## mercury fluoride (HgF$_2$) (Fm$\bar{3}$m)
r2SCAN meta-GGA results
density ρ: 9.28 g/cm³
energy relative to the most stable decomposition products: -220 meV atom⁻¹
atomization energy per atom: 2.35 eV per atom
measured: cohesive energy 2.25 eV per atom (heats of formation)

## ZrS3 (P21/m)
r2SCAN meta-GGA results
density ρ: 3.59 g/cm³
energy relative to the most stable decomposition products: -74 meV atom⁻¹
atomization energy per atom: 5.06 eV per atom
measured: density 3.66 g/cm³ (monoclinic, 298 K)

## BiIO (Pnma)
r2SCAN+rVV10 results
density ρ: 7.64 g/cm³
energy relative to the most stable decomposition products: 96 meV atom⁻¹
atomization energy per atom: 3.28 eV per atom
measured: BiIO (tetragonal, P4/nmm): density 7.92 g/cm³ (298 K)

## cerium iridium nitride (Ce$_2$IrN$_3$) (Immm)
r2SCAN meta-GGA results
density ρ: 10.08 g/cm³
atomization energy per atom: 6.19 eV per atom
DOS at the Fermi level: 0.728 per eV per atom